DFT results

Calculations on tetragonal VMn₂ in I4/mmm with MACE-MPA-0 (machine-learned potential) yield a frequency of the lowest Γ-point optical mode (negative values denote imaginary frequencies) of 182.5 cm⁻¹.

With PBEsol, we obtain for Cs2TiBr5I in I4mm (-1% biaxial strain in the (110) plane) a calculated minimum direct band gap of 1.089 eV.

With SG4, we obtain for InSBr in P3m1 a calculated E_gap of 2.19 eV.

Calculations on Ga3AlN3Sb in Cm with PET-MAD-S 1.6 (machine-learned potential) yield an average volume per atom of 14.6 Å³ per atom.